DFT results

| compound | space group | system | method | result |
|---|---|---|---|---|
| trigonal BeCaSbH | P3m1 | - | HSE06 hybrid DFT | theoretical smallest direct gap 2.507 eV |
| BaSrH3Br | C2/m | - | HSE06 hybrid DFT | theoretical band gap 2.96 eV |
| rhombohedral RbCd4P2Bi | R-3m | - | PET-MAD-S 1.6 (machine-learned potential) | atomic volume 28.1 Å^3/atom |
| monoclinic Ti3N4 | C2/m | keeping the Hf3N4 lattice | MS2 | theoretical smallest direct gap 1.095 eV |
| tetragonal CuNaC2 | P4/mmm | - | r2SCAN meta-GGA | ΔEf 0.23 eV atom⁻¹ |
| tetragonal Al6PdCa | P4/mmm | - | MS-PBEl | theoretical band gap 0.00 eV |
| rhombohedral CdCa2TeO6 | R3 | - | DFT (PBEsol) | static dielectric constant ε0 12.9 |
| Ba2CaF6 | Immm | on the lattice of Ba2PbF6 | r2SCAN meta-GGA | lowest zone-center optical phonon frequency (negative if imaginary) 16.47 1/cm; average ε∞ 2.203; orientationally averaged refractive index in the long-wavelength limit 1.484 |
| rhombohedral PbPtF6 | R-3 | keeping the NiPbF6 lattice | DFT (PBEsol) | nearest-neighbor distance averaged over all atoms 1.993 angstrom; avg. NN distance at the Pt site (6 neighbors) 1.930 angstrom |
| tetragonal KHI2 | I4/mcm | under biaxial strain of +1.5% in the (001) plane | PBEsol+D3(BJ) | strain-induced change in total energy 1.229 meV atom⁻¹; average of the two in-plane principal stresses (tension taken as positive) 0.512 GPa |
| MgSn2Sb2 | Cmc21 | - | DFT (PBEsol) | a-axis lattice constant 4.723 angstrom; b 17.18 angstrom; D_calc 6.110 g/cc; nearest-neighbor distance averaged over all atoms 2.978 angstrom |
| tetragonal CoIrW2 | P4/mmm | keeping the W2IrRh lattice | DFT (PBEsol) | N(E) within ~0.2 eV of EF 0.645 states/eV per atom; Fermi-surface average of vF 4.819 10⁵ m/s; polarization-averaged intraband plasma energy 5.958 eV; free-carrier plasma energy in the ab plane 6.439 eV; c-axis Drude plasma frequency 4.857 eV; mean ρ0 × λ over crystal directions 8.893 10⁻¹⁶ Ω m² |
| cubic TiCu3NaS4 | P-43m | - | r2SCAN meta-GGA | average lattice thermal conductivity at 300 K 1.813 W/(m·K); isotopically pure lattice thermal conductivity κ_pure at 300 K, averaged over x, y and z 1.817 W/(m·K) |
| In4AsPSb2 | I-4 | -1% uniaxial strain along [001] | r²SCAN+D3(BJ)-ATM | theoretical smallest direct gap 0.253 eV |
| orthorhombic Pt5Re | Cmmm | - | HSE06 hybrid DFT | theoretical band gap 0.00 eV |
| LiGa3As2Te2 | P-4m2 | - | HSE06 hybrid DFT | D_calc 4.951 g/cc; nearest-neighbor distance averaged over all atoms 2.544 angstrom; a-axis lattice constant 4.120 angstrom; cell parameter along the c axis 12.27 angstrom; avg. NN distance at the Li site (4 neighbors) 2.703 angstrom |